Q: What does PBEsol ΔSCF on r2SCAN+rVV10 geometries give for an N atom (in C4H12N2Si; bonded to 2 C and Si; accepting an H bond from O) of the adsorbed product of the step O-SiH(NMe2)2* + H → O-Si(NMe2)2* + H2 (earlier: SiH(NMe2)3 binds at O-H and loses NMe2 as HNMe2) on α-cristobalite SiO2(101) surface with 4.9 single silanol groups per nm² (adsorbate coverage of 0.61 per nm²) (remark: its lab check passed, but had no case like this; the product may have lower forms)?
A: The N 1s BE (vs. E_vac of the adsorbate-free surface, one-point calibration to experiment) is 404.56 eV.

Q: What does HSE06 ΔSCF on r2SCAN+rVV10 geometries give for a surface N atom (bonded to 2 H and Si, and to Al of the adsorbate; 0.9 Å below the adsorbate-free surface's top heavy atom) beside intact adsorbed AlMe3 on a-Si3N4 with 4.3 NH2 sites and 4.3 NH sites per nm² of surface (adsorbate coverage of 0.86 per nm²) (remark: its lab check passed, but had no case like this; one small patch, and a learned potential made the glass; the surface is metastable, as it has a lower form)?
A: The N 1s BE (vs. E_vac of the adsorbate-free surface, one-point calibration to experiment) is 403.33 eV and the N 1s core-level shift with respect to the substrate line is 2.26 eV.

Task: estimate the HSE06 ΔSCF on r2SCAN+rVV10 geometries result for an N atom (bonded to 2 C and Zr; accepting an H bond from O) of intact adsorbed Zr(NMe2)4 on HfO2 (amorphous, 6.7 surface OH per nm²) (adsorbate coverage of 0.84 per nm²) (remark: its lab check passed, but had no case like this; one small patch, and a learned potential made the glass; at best metastable, as a reacted form is lower; a bond of the surface opens).
Answer: N 1s BE (vs. E_vac of the adsorbate-free surface, one-point calibration to experiment) 402.69 eV

Q: What does RPBE ΔSCF on r2SCAN+rVV10 geometries give for an N atom (bonded to 2 C and Hf; N-C 1.45 Å, N-Hf 2.14 Å) of intact adsorbed Hf(NMe2)4 on H/Ru(0001) (1 ML, fcc hollow) (adsorbate coverage of 0.99 per nm²) (remark: its lab check passed, but had no case like this; partly dissociated, with a bond stretched by over 18%; a bond of the surface opens)?
A: The N 1s core-level binding energy relative to EF (calibrated against one experimental peak) is 397.26 eV.

Task: estimate the r2SCAN ΔSCF on r2SCAN+rVV10 geometries result for an N atom (in C6H18N3Ti; bonded to 2 C and Ti) of the adsorbed product of the step Ti(NMe2)4 → Ti(NMe2)3* + NMe2* on bare W(110) (coverage 0.88 per nm²) (remark: its lab check passed, but had no case like this; the product may have lower forms).
Answer: N 1s core-level binding energy relative to EF (calibrated against one experimental peak) 397.74 eV

Task: estimate the PBEsol ΔSCF on r2SCAN+rVV10 geometries result for an N atom (in C6H18HfN3; bonded to 2 C and Hf; one of 3 alike) of the adsorbed product of the step O-H* + Hf(NMe2)4 → O-Hf(NMe2)3* + HNMe2 on AlN(10-10) fully covered with Al-OH and N-H groups (one OH per top Al, one H per top N) (adsorbate coverage of 1.08 per nm²) (remark: its lab check passed, but had no case like this; the surface is metastable, as it has a lower form; the product may have lower forms).
Answer: N 1s BE (vs. E_vac of the adsorbate-free surface, one-point calibration to experiment) 401.98 eV and N 1s core-level shift with respect to the substrate line 0.11 eV

Q: What does PBEsol ΔSCF on r2SCAN+rVV10 geometries give for an N atom (bonded to 2 C and Zr; one of 2 alike) of intact adsorbed Zr(NMe2)4 on clean Si(100)-p(2×2) surface with asymmetric dimers (adsorbate coverage of 0.85 per nm²) (remark: its lab check passed, but had no case like this)?
A: The N 1s BE (vs. E_vac of the adsorbate-free surface, one-point calibration to experiment) is 403.15 eV.